First-principles data

At the r2SCAN meta-GGA level, W [Pm-3n] (A15 structure, in tension along [110], other stresses relaxed) shows a volume change at 1% tensile strain of 0.3 %, a volume change at 2.5% tensile strain of 0.9 %, a volume change at 5% tensile strain of 1.8 %, a volume change at 7.5% tensile strain of 2.8 %, a volume change at 10% tensile strain of 3.8 % and a volume change at 12.5% tensile strain of 4.7 %.
At the r2SCAN meta-GGA level, an ordered alloy with Zn on 1 of 16 Ge sites in Ge [Fd-3m] (neutral Ge15Zn cell of symmetry F-43m, in tension along [111], other stresses relaxed) shows a volume change at 1% tensile strain of 0.6 %, a volume change at 2.5% tensile strain of 1.3 %, a volume change at 5% tensile strain of 2.7 %, a volume change at 7.5% tensile strain of 4.3 %, a volume change at 10% tensile strain of 6.0 % and a volume change at 12.5% tensile strain of 7.9 %.
At the r2SCAN meta-GGA level, cubic ZrN [Fm-3m] (under a constant hydrostatic tension of 2 GPa, in tension along [100], other stresses relaxed, stress and strain counted from the hydrostatic state) (remark: past the first instability in r2SCAN) shows a volume change at 10% tensile strain of 6.9 %, a volume change at 12.5% tensile strain of 8.6 % and a volume change at 15% tensile strain of 10.2 %.
At the r2SCAN meta-GGA level, GeTe [R3m] (polar rhombohedral structure, in tension along [10-11], other stresses relaxed) shows a volume change at 1% tensile strain of 0.7 %, a volume change at 2.5% tensile strain of 1.6 %, a volume change at 5% tensile strain of 3.0 %, a volume change at 7.5% tensile strain of 4.3 %, a volume change at 10% tensile strain of 5.7 % and a volume change at 12.5% tensile strain of 7.6 %.
According to r2SCAN meta-GGA, SiC [F-43m] (in shear on (001) along [100], other stresses relaxed) (remark: past the peak, where the crystal may have given way) has a change in volume when sheared to 36.8% strain of -7.7 %.
At the r2SCAN meta-GGA level, hexagonal WC [P-6m2] (WC-type structure, in uniaxial strain normal to (10-10), lateral lattice held) shows a volume change at 1.2% tensile strain of 1.2 %, a volume change at 3% tensile strain of 3.0 %, a volume change at 6% tensile strain of 6.0 %, a volume change at 9% tensile strain of 9.0 %, a volume change at 12% tensile strain of 12.0 % and a volume change at 15% tensile strain of 15.0 %.
At the r2SCAN meta-GGA level, tetragonal NbAl3 [I4/mmm] (D022 structure, in compression along [100], other stresses relaxed) (remark: past the first instability in r2SCAN) shows a (V − V_0)/V_0 at 12% strain in compression of -4.2 %, a (V − V_0)/V_0 at 13% strain in compression of -4.1 % and a (V − V_0)/V_0 at 14% strain in compression of -3.4 %.
According to r2SCAN meta-GGA, cubic CdTe [F-43m] (in uniaxial strain normal to (110), lateral lattice held) (remark: past the first instability in r2SCAN) has a volume change at 18% tensile strain of 18.0 %, a volume change at 21% tensile strain of 21.0 %, a volume change at 24% tensile strain of 24.0 % and a volume change at 27% tensile strain of 27.0 %.